Calculated properties

crystal & symmetry & case & method & remark & result \\
\hline
RbCuPdSe5 & P21/m & - & hybrid DFT (HSE06) & - & theoretical VBM–CBM gap 1.78 eV \\
TlY$_{4}$S$_{2}$ & Cmcm & - & DFT (r2SCAN) & - & enthalpy of formation -1.51 eV atom⁻¹ \\
CdMg$_{3}$Tl$_{24}$Cl$_{32}$ & Pm$\bar{3}$m & - & HSEsol & - & total magnetic moment per atom 0.00 Bohr magnetons per atom \\
periclase (magnesium oxide) & - & ion: Cu, by: interstitial, directions: 1 & a search for hops corrected in HSE06 (with a learned potential, which alone relaxed some or all structures) & here with no correction for the supercell's size & HSE06 migration barrier of interstitial Cu along the lowest-energy path 0.432 eV \\
TbSeI & Pmmn & - & hybrid DFT (HSE06) & 4f levels left out & theoretical VBM–CBM gap 2.95 eV \\
Sn$_{2}$V & Fddd & - & DFT-PBEsol & - & crystal density 8.13 g cm⁻³; energy relative to competing phases -57 meV per atom; density of states at the Fermi level 0.71 per eV per atom \\
La2NiO4 & P42/ncm & (100) surface & DFT (r2SCAN) & - & specific surface energy 1.09 J/m^2 \\
NbTa$_{2}$S$_{6}$(0001) surface & P$\bar{3}$1m & - & r2SCAN+D4 & - & specific surface energy 0.16 J/m^2 \\